SrPbRu$_{2}$O$_{6}$ [Pmma, no. 51], ordered Pmma structure with 67% unlike-atom pairs; MACE-MPA-0 (machine-learned potential); energy of formation: -1.50 eV/atom
Ge$_{8}$S$_{3}$Se$_{4}$Te [Pm, no. 6], +1.5% shear, axes [001] and [010]; PBE0@PBE; calculated band gap: 1.63 eV
In$_{2}$NAs [P$\bar{4}$m2, no. 115]; DFT-PBEsol; volume: 21.2 Å³/atom
Fe$_{5}$Pt$_{2}$Ni$_{3}$ [P4/mmm, no. 123]; DFT-PBEsol; lattice constant a: 2.592 Å; lattice constant c: 17.74 Å; density: 11.78 g/cm³; mean distance to the nearest neighbour: 2.515 Å; shortest distance from Pt to its first shell of neighbours: 2.592 Å; longest distance from Pt to its first shell of neighbours: 2.656 Å
LaGe$_{2}$ [P6/mmm, no. 191]; PET-OMat-S (machine-learned potential); volume: 24.4 Å³/atom
Zr$_{2}$TiMoSe$_{8}$ [P2/m, no. 10], -4.5% uniaxial deformation along [010], cell otherwise fixed; vdW-DF-cx (remark: doubtful: the average over energy may be far from the value at the Fermi level itself, and can even change the other way); density of states within about 0.4 eV of the Fermi level: 0.460 states/eV per atom
WRu$_{3}$O$_{8}$ [P2/m, no. 10]; DFT-r2SCAN; shortest distance from O to its first shell of neighbours: 1.897 Å; longest distance from O to its first shell of neighbours: 2.077 Å
ZrPtS$_{2}$Se$_{2}$ [P3m1, no. 156]; DFT-PBEsol (remark: doubtful: the gap is so narrow that the bands may be crossed or inverted); calculated smallest direct gap: 0.609 eV